Calculated properties

According to r²SCAN, Ta3WSe2 [P4mm] has a shear modulus of 32 GPa and a Young's modulus of 83 GPa.

At the r²SCAN+rVV10 level, Tl4BaSe7 [P4/mbm] shows a shear modulus of 20 GPa and a Young's modulus of 50 GPa.

According to r²SCAN, Fe7TaO12 [Cc] has a shear modulus of 72 GPa and a Young's modulus of 192 GPa.

According to r²SCAN, Be3SiAs2Te2 [Cmm2] has a shear modulus of 51 GPa and a Young's modulus of 124 GPa.

According to r²SCAN, Heusler Co2MnSn has a shear modulus of 92 GPa and a Young's modulus of 235 GPa.

According to GGA-PBEsol, Sc2SbBr2 [P-3m1] has a shear modulus of 10 GPa and a Young's modulus of 26 GPa.

According to r²SCAN+rVV10, PbSi2O6 [C2/c] has a shear modulus of 48 GPa and a Young's modulus of 121 GPa.

According to r²SCAN+rVV10, Cu2ZnSnTe2Se2 [C2] has a shear modulus of 25 GPa and a Young's modulus of 66 GPa.

At the r²SCAN level, TaW [Cmmm] shows a shear modulus of 85 GPa and a Young's modulus of 229 GPa.

At the r²SCAN level, TiSnO4 [Pc] shows a shear modulus of 91 GPa and a Young's modulus of 238 GPa.

According to r²SCAN, YGaAl [P-6m2] has a shear modulus of 56 GPa and a Young's modulus of 135 GPa.

At the r²SCAN level, Cs2SiP2 [Ibam] shows a shear modulus of 9 GPa and a Young's modulus of 22 GPa.

At the r²SCAN level, ordered Hf0.5Zr2.5N4 [R-3m] shows a shear modulus of 92 GPa and a Young's modulus of 242 GPa.

According to r²SCAN, Ni4BeSi [C2/m] has a shear modulus of 95 GPa and a Young's modulus of 249 GPa.

According to r²SCAN, Ta2VCo20B6 [Fm-3m] has a shear modulus of 117 GPa and a Young's modulus of 298 GPa.

At the r²SCAN+U level, Co2Pt3O8 [P4332] shows a shear modulus of 44 GPa and a Young's modulus of 121 GPa.

According to r²SCAN, LiIn2S4 [Fd-3m] has a shear modulus of 14 GPa and a Young's modulus of 39 GPa.

At the r²SCAN level, Nb6InSi [Pm-3] shows a shear modulus of 57 GPa and a Young's modulus of 155 GPa.

At the r²SCAN level, ZnHf2Zr3Ta2O16 [P-1] shows a shear modulus of 102 GPa and a Young's modulus of 263 GPa.

At the r²SCAN+rVV10 level, CaY3Te3I2 [P3m1] shows a shear modulus of 13 GPa and a Young's modulus of 35 GPa.

At the r²SCAN level, NbMoGeSi3 [P4mm] shows a shear modulus of 160 GPa and a Young's modulus of 373 GPa.

At the r²SCAN+rVV10 level, KGaSnSi4P2 [P3m1] shows a shear modulus of 39 GPa and a Young's modulus of 96 GPa.

According to r²SCAN+rVV10, In2PTe [P-3m1] has a shear modulus of 18 GPa and a Young's modulus of 47 GPa.

At the r²SCAN level, Ni3PtZn4 [I4/mmm] shows a shear modulus of 72 GPa and a Young's modulus of 191 GPa.

According to r²SCAN+rVV10, CsFe3Te3 [P-3] has a shear modulus of 12 GPa and a Young's modulus of 30 GPa.

At the r²SCAN+rVV10 level, RhTe3 [P21/c] shows a shear modulus of 39 GPa and a Young's modulus of 97 GPa.

At the r²SCAN level, MnCo3Al2 [P4/mmm] shows a shear modulus of 124 GPa and a Young's modulus of 304 GPa.

According to r²SCAN+rVV10, Pt2InSe3 [P-3m1] has a shear modulus of 31 GPa and a Young's modulus of 80 GPa.

According to r²SCAN, Ga26O3N21 [Pm] has a shear modulus of 88 GPa and a Young's modulus of 226 GPa.

According to r²SCAN, Be2Si8C9 [P-4m2] has a shear modulus of 205 GPa and a Young's modulus of 472 GPa.

At the r²SCAN level, AlSiAsO5 [P-1] shows a shear modulus of 44.1 GPa and a Young's modulus of 109 GPa.

At the r²SCAN level, ZrNbC2 [P4/nmm] shows a shear modulus of 195 GPa and a Young's modulus of 470 GPa. In the lab, Zr0.5Nb0.5C (alloy, Fm-3m) shows a Young's modulus of 451 GPa (before irradiation).